With rSCAN, we obtain for a (100) slab of Cd2Hg2ZnS5 (Imm2) (6.1-Å-thick slab) an EA of 4.37 eV.
With PBEsol, we obtain for the V_In^0 defect in InGa2P3 (I-4m2) (30-atom cell, chemical potentials of the pure elements) an energy of formation of 3.64 eV.
With PBEsol, we obtain for a (11-20) slab of Al2NP (R3m) (3.4-Å-thick slab) a surface energy σ of 0.53 J/m².
Calculations on MgZnSe2 (P63mc) with PBE yield a bulk modulus B of 50 GPa.
With LDA, we obtain for a sheet of Sc2Ge2Se5 (P-3m1) (2 layers) an EA of 5.20 eV.
With PBEsol, we obtain for a (11-20) slab of rhombohedral germanium monoselenide (R3m) (11.7-Å-thick slab) a surface energy σ of 0.37 J/m².
With PBE, we obtain for a (111)-oriented film of caesium hexachlorogermanate (≈11-Å-thick layer) a VBM depth below vacuum of 6.53 eV.
Calculations on N substituting for Se in CrNiSe2 (P-3m1) (1 in 18) with PBEsol yield a cell parameter a of 3.580 Å, a c lattice constant of 5.505 Å, a mean distance between the dopant and its 6 nearest neighbours of 2.352 Å and a relative change in volume per atom of -1.571 %.
Calculations on a (010) slab of WMoSi4 (Cmmm) (3.9-Å-thick slab) with PBEsol yield a near-Fermi-level density of states (DOS, window half-width ≈ 0.2 eV) of 1.125 states/eV per atom.
Calculations on a two-dimensional crystal of VMn3O8 (R-3m) (2 layers thick) with PBE+D3(BJ) yield a calculated band-gap energy of 0.00 eV.
Calculations on La2BrCl5 (Pm) with PBEsol yield a formation energy per atom of -2.46 eV per atom.
With PBE+D3(BJ), we obtain for TiMo2VTe8 (Pm) a cell parameter a of 6.435 Å, a unit cell dimension b of 3.441 Å, a c lattice constant of 12.98 Å, a D_calc of 7.576 g/cm³, an average nearest-neighbor distance of 2.710 Å and a cell angle beta (conventional cell) of 90.69 °.